Rh2ZnB (Cmcm) by PET-OMat-S (machine-learned potential) -> softest optical mode frequency at q = 0 (negative if unstable) 110.1 cm⁻¹
Cd3Hg2Se5 (R3m) by HSE06 -> calculated smallest direct gap 0.634 eV
HfTa2SnSe8 (P2/m), sheet, 1 layer by LDA -> density of states N(E) averaged over approximately E_F ± 0.2 eV 0.237 states/eV per atom
Ni3Sb2As2 (P21/c) by HSE06 (remark: doubtful: it includes the strain energy of another functional's geometry) -> formation energy per atom -0.26 eV per atom